* amorphous InGaZnO4 (cooled at 3 K/ps), Ga atom (bonded to 4 O; 3.61 Å from the defect) at an O vacancy (charge +2; the missing O was bonded to 3 In; nearest metals In at 1.9 Å, In at 2.3 Å, In at 2.3 Å, Ga at 3.0 Å and Ga at 3.5 Å): HSE06 on r²SCAN geometries (remark: such values missed their lab check; a learned potential made the glass) NQCC C_Q for Ga-71 -23.9 MHz